First-principles data

Within binary-encounter-Bethe (BEB) theory on Hartree-Fock orbitals with an ωB97M-V threshold, gaseous Ir(allyl)(CO)3 (name: (allyl)tricarbonyliridium) (remark: not checked against measurements; Hartree-Fock's electronic state may differ from DFT's) is found to have a kiz (Maxwellian, Te = 2 eV) of 5.9e-16 m³/s, a kiz (Maxwellian, Te = 3 eV) of 4e-15 m³/s, a kiz (Maxwellian, Te = 5 eV) of 2.4e-14 m³/s and a kiz (Maxwellian, Te = 10 eV) of 1.3e-13 m³/s.
Within binary-encounter-Bethe (BEB) theory on Hartree-Fock orbitals with an ωB97M-V threshold, gaseous AlH2(nBu) (name: butyldihydridoaluminium) (remark: not checked against measurements) is found to have a kiz (Maxwellian, Te = 2 eV) of 3.3e-16 m³/s, a kiz (Maxwellian, Te = 3 eV) of 2.8e-15 m³/s, a kiz (Maxwellian, Te = 5 eV) of 1.9e-14 m³/s and a kiz (Maxwellian, Te = 10 eV) of 1e-13 m³/s.
Within binary-encounter-Bethe (BEB) theory on Hartree-Fock orbitals with an ωB97M-V threshold, gaseous ReBr4 (name: rhenium tetrabromide) (remark: not checked against measurements; Hartree-Fock's electronic state may differ from DFT's) is found to have a kiz (Maxwellian, Te = 2 eV) of 5e-16 m³/s, a kiz (Maxwellian, Te = 3 eV) of 4.3e-15 m³/s, a kiz (Maxwellian, Te = 5 eV) of 2.8e-14 m³/s and a kiz (Maxwellian, Te = 10 eV) of 1.4e-13 m³/s.
gaseous MgCl(NCO) (name: chloro(isocyanato)magnesium) was studied in binary-encounter-Bethe (BEB) theory on Hartree-Fock orbitals with an ωB97M-V threshold (remark: not checked against measurements), where its kiz (Maxwellian, Te = 2 eV) equals 1.8e-16 m³/s, its kiz (Maxwellian, Te = 3 eV) equals 1.7e-15 m³/s, its kiz (Maxwellian, Te = 5 eV) equals 1.2e-14 m³/s and its kiz (Maxwellian, Te = 10 eV) equals 6.5e-14 m³/s.
gaseous Bi(OH) (name: hydroxobismuth) was studied in binary-encounter-Bethe (BEB) theory on Hartree-Fock orbitals with an ωB97M-V threshold (remark: not checked against measurements), where its kiz (Maxwellian, Te = 2 eV) equals 6.5e-16 m³/s, its kiz (Maxwellian, Te = 3 eV) equals 3.5e-15 m³/s, its kiz (Maxwellian, Te = 5 eV) equals 1.6e-14 m³/s and its kiz (Maxwellian, Te = 10 eV) equals 6.1e-14 m³/s.
gaseous RuF3Cl (name: chlorotrifluororuthenium) was studied in binary-encounter-Bethe (BEB) theory on Hartree-Fock orbitals with an ωB97M-V threshold (remark: not checked against measurements; its ionization threshold is unsure; Hartree-Fock's electronic state may differ from DFT's; a ground state's spin is unsure), where its kiz (Maxwellian, Te = 2 eV) equals 4.3e-17 m³/s, its kiz (Maxwellian, Te = 3 eV) equals 5.7e-16 m³/s, its kiz (Maxwellian, Te = 5 eV) equals 5.6e-15 m³/s and its kiz (Maxwellian, Te = 10 eV) equals 4.1e-14 m³/s.
Within binary-encounter-Bethe (BEB) theory on Hartree-Fock orbitals with an ωB97M-V threshold, gaseous SiCl2(NEtMe) (name: dichloro(ethylmethylamido)silicon) (remark: not checked against measurements) is found to have a kiz (Maxwellian, Te = 2 eV) of 5.1e-16 m³/s, a kiz (Maxwellian, Te = 3 eV) of 3.7e-15 m³/s, a kiz (Maxwellian, Te = 5 eV) of 2.4e-14 m³/s and a kiz (Maxwellian, Te = 10 eV) of 1.3e-13 m³/s.
gaseous Ca(O2CH) (name: (formato)calcium) was studied in binary-encounter-Bethe (BEB) theory on Hartree-Fock orbitals with an ωB97M-V threshold (remark: not checked against measurements), where its kiz (Maxwellian, Te = 2 eV) equals 3.6e-15 m³/s, its kiz (Maxwellian, Te = 3 eV) equals 1.2e-14 m³/s, its kiz (Maxwellian, Te = 5 eV) equals 3.4e-14 m³/s and its kiz (Maxwellian, Te = 10 eV) equals 9.5e-14 m³/s.
Within binary-encounter-Bethe (BEB) theory on Hartree-Fock orbitals with an ωB97M-V threshold, gaseous Rh(dmae)2 (name: bis(2-dimethylaminoethoxo)rhodium) (remark: not checked against measurements; Hartree-Fock's electronic state may differ from DFT's) is found to have a kiz (Maxwellian, Te = 2 eV) of 8.6e-16 m³/s, a kiz (Maxwellian, Te = 3 eV) of 6.1e-15 m³/s, a kiz (Maxwellian, Te = 5 eV) of 3.9e-14 m³/s and a kiz (Maxwellian, Te = 10 eV) of 2.1e-13 m³/s.
gaseous GaMeEt (name: ethyl(methyl)gallium) was studied in binary-encounter-Bethe (BEB) theory on Hartree-Fock orbitals with an ωB97M-V threshold (remark: not checked against measurements), where its kiz (Maxwellian, Te = 2 eV) equals 7.7e-16 m³/s, its kiz (Maxwellian, Te = 3 eV) equals 4.1e-15 m³/s, its kiz (Maxwellian, Te = 5 eV) equals 2e-14 m³/s and its kiz (Maxwellian, Te = 10 eV) equals 9.1e-14 m³/s.
Within binary-encounter-Bethe (BEB) theory on Hartree-Fock orbitals with an ωB97M-V threshold, gaseous SiH2(nBu) (name: butyldihydridosilicon) (remark: not checked against measurements) is found to have a kiz (Maxwellian, Te = 2 eV) of 5.4e-16 m³/s, a kiz (Maxwellian, Te = 3 eV) of 3.5e-15 m³/s, a kiz (Maxwellian, Te = 5 eV) of 2.1e-14 m³/s and a kiz (Maxwellian, Te = 10 eV) of 1.1e-13 m³/s.
Within binary-encounter-Bethe (BEB) theory on Hartree-Fock orbitals with an ωB97M-V threshold, gaseous TiF4(PH3) (name: tetrafluoro(phosphine)titanium) (remark: not checked against measurements; Hartree-Fock's electronic state may differ from DFT's) is found to have a kiz (Maxwellian, Te = 2 eV) of 6.7e-17 m³/s, a kiz (Maxwellian, Te = 3 eV) of 7.5e-16 m³/s, a kiz (Maxwellian, Te = 5 eV) of 6.9e-15 m³/s and a kiz (Maxwellian, Te = 10 eV) of 4.9e-14 m³/s.
Within binary-encounter-Bethe (BEB) theory on Hartree-Fock orbitals with an ωB97M-V threshold, gaseous HfCp (name: (cyclopentadienyl)hafnium) (remark: not checked against measurements; its ionization threshold is unsure; Hartree-Fock's electronic state may differ from DFT's) is found to have a kiz (Maxwellian, Te = 2 eV) of 3.2e-15 m³/s, a kiz (Maxwellian, Te = 3 eV) of 1.3e-14 m³/s, a kiz (Maxwellian, Te = 5 eV) of 4.8e-14 m³/s and a kiz (Maxwellian, Te = 10 eV) of 1.6e-13 m³/s.
gaseous Bi(NH2) (name: amidobismuth) was studied in binary-encounter-Bethe (BEB) theory on Hartree-Fock orbitals with an ωB97M-V threshold (remark: not checked against measurements), where its kiz (Maxwellian, Te = 2 eV) equals 8.7e-16 m³/s, its kiz (Maxwellian, Te = 3 eV) equals 4.5e-15 m³/s, its kiz (Maxwellian, Te = 5 eV) equals 2e-14 m³/s and its kiz (Maxwellian, Te = 10 eV) equals 7.5e-14 m³/s.
Within binary-encounter-Bethe (BEB) theory on Hartree-Fock orbitals with an ωB97M-V threshold, gaseous AlH2(SiH3) (name: dihydrido(silyl)aluminium) (remark: not checked against measurements) is found to have a kiz (Maxwellian, Te = 2 eV) of 3e-16 m³/s, a kiz (Maxwellian, Te = 3 eV) of 2.5e-15 m³/s, a kiz (Maxwellian, Te = 5 eV) of 1.5e-14 m³/s and a kiz (Maxwellian, Te = 10 eV) of 7.3e-14 m³/s.
Within binary-encounter-Bethe (BEB) theory on Hartree-Fock orbitals with an ωB97M-V threshold, gaseous AlH2(NEt2) (name: (diethylamido)dihydridoaluminium) (remark: not checked against measurements) is found to have a kiz (Maxwellian, Te = 2 eV) of 4.7e-16 m³/s, a kiz (Maxwellian, Te = 3 eV) of 3.5e-15 m³/s, a kiz (Maxwellian, Te = 5 eV) of 2.2e-14 m³/s and a kiz (Maxwellian, Te = 10 eV) of 1.2e-13 m³/s.
gaseous GeF4(thf) (name: tetrafluoro(tetrahydrofuran)germanium) was studied in binary-encounter-Bethe (BEB) theory on Hartree-Fock orbitals with an ωB97M-V threshold (remark: not checked against measurements), where its kiz (Maxwellian, Te = 2 eV) equals 7.5e-17 m³/s, its kiz (Maxwellian, Te = 3 eV) equals 9.8e-16 m³/s, its kiz (Maxwellian, Te = 5 eV) equals 9.8e-15 m³/s and its kiz (Maxwellian, Te = 10 eV) equals 7.3e-14 m³/s.
Within binary-encounter-Bethe (BEB) theory on Hartree-Fock orbitals with an ωB97M-V threshold, gaseous SrO (name: strontium monoxide) (remark: not checked against measurements) is found to have a kiz (Maxwellian, Te = 2 eV) of 2.7e-15 m³/s, a kiz (Maxwellian, Te = 3 eV) of 1.1e-14 m³/s, a kiz (Maxwellian, Te = 5 eV) of 3.7e-14 m³/s and a kiz (Maxwellian, Te = 10 eV) of 1.1e-13 m³/s.
gaseous GeMe(NH2) (name: amido(methyl)germanium) was studied in binary-encounter-Bethe (BEB) theory on Hartree-Fock orbitals with an ωB97M-V threshold (remark: not checked against measurements), where its kiz (Maxwellian, Te = 2 eV) equals 5e-16 m³/s, its kiz (Maxwellian, Te = 3 eV) equals 3.1e-15 m³/s, its kiz (Maxwellian, Te = 5 eV) equals 1.7e-14 m³/s and its kiz (Maxwellian, Te = 10 eV) equals 7.4e-14 m³/s.
gaseous Co(MeCp)H (name: hydrido(methylcyclopentadienyl)cobalt) was studied in binary-encounter-Bethe (BEB) theory on Hartree-Fock orbitals with an ωB97M-V threshold (remark: not checked against measurements; its ionization threshold is unsure; Hartree-Fock's electronic state may differ from DFT's), where its kiz (Maxwellian, Te = 2 eV) equals 6.6e-16 m³/s, its kiz (Maxwellian, Te = 3 eV) equals 4.3e-15 m³/s, its kiz (Maxwellian, Te = 5 eV) equals 2.4e-14 m³/s and its kiz (Maxwellian, Te = 10 eV) equals 1.1e-13 m³/s.
Within binary-encounter-Bethe (BEB) theory on Hartree-Fock orbitals with an ωB97M-V threshold, gaseous Mn(CO)4 (name: tetracarbonylmanganese) (remark: not checked against measurements; its ionization threshold is unsure; Hartree-Fock's electronic state may differ from DFT's; a ground state's spin is unsure) is found to have a kiz (Maxwellian, Te = 2 eV) of 6.1e-16 m³/s, a kiz (Maxwellian, Te = 3 eV) of 3.1e-15 m³/s, a kiz (Maxwellian, Te = 5 eV) of 1.5e-14 m³/s and a kiz (Maxwellian, Te = 10 eV) of 7.4e-14 m³/s.
Within binary-encounter-Bethe (BEB) theory on Hartree-Fock orbitals with an ωB97M-V threshold, gaseous Ni(C2Me2)(CO)3 (name: (2-butyne)tricarbonylnickel) (remark: not checked against measurements; its ionization threshold is unsure; Hartree-Fock's electronic state may differ from DFT's) is found to have a kiz (Maxwellian, Te = 2 eV) of 4.4e-16 m³/s, a kiz (Maxwellian, Te = 3 eV) of 2.9e-15 m³/s, a kiz (Maxwellian, Te = 5 eV) of 1.8e-14 m³/s and a kiz (Maxwellian, Te = 10 eV) of 1e-13 m³/s.
Within binary-encounter-Bethe (BEB) theory on Hartree-Fock orbitals with an ωB97M-V threshold, gaseous Ru(allyl) (name: (allyl)ruthenium) (remark: not checked against measurements; Hartree-Fock's electronic state may differ from DFT's) is found to have a kiz (Maxwellian, Te = 2 eV) of 1.1e-15 m³/s, a kiz (Maxwellian, Te = 3 eV) of 6.2e-15 m³/s, a kiz (Maxwellian, Te = 5 eV) of 3e-14 m³/s and a kiz (Maxwellian, Te = 10 eV) of 1.2e-13 m³/s.
gaseous AlH(OH2) (name: aquahydridoaluminium) was studied in binary-encounter-Bethe (BEB) theory on Hartree-Fock orbitals with an ωB97M-V threshold (remark: not checked against measurements; a structure keeps a stray imaginary mode), where its kiz (Maxwellian, Te = 2 eV) equals 1.6e-15 m³/s, its kiz (Maxwellian, Te = 3 eV) equals 7e-15 m³/s, its kiz (Maxwellian, Te = 5 eV) equals 2.6e-14 m³/s and its kiz (Maxwellian, Te = 10 eV) equals 8.3e-14 m³/s.